According to r2SCAN+rVV10, Ba2InGaS5 (Cmc2_1, #36) has a shortest Ga–S distance of 2.23 Å, a shortest In–S distance of 2.50 Å and a shortest Ba–S distance of 3.11 Å.

According to DFT (r2SCAN), Ba11W4O23 (P1) has a shortest W–O distance of 1.82 Å and a shortest Ba–O distance of 2.51 Å.

At the r2SCAN+rVV10 level, SnSO4 (stannous sulfate) (P-1, #2) shows a shortest S–O distance of 1.46 Å and a shortest Sn–O distance of 2.18 Å.

According to r2SCAN+rVV10, C15H14Cl2CuN6O2 (P-1, #2) has a shortest C–H distance of 1.08 Å, a smallest nitrogen–nitrogen separation d_min of 1.30 Å, a shortest O–N distance of 1.35 Å, a shortest C–N distance of 1.36 Å, a shortest Cu–N distance of 1.99 Å and a shortest Cu–Cl distance of 2.27 Å.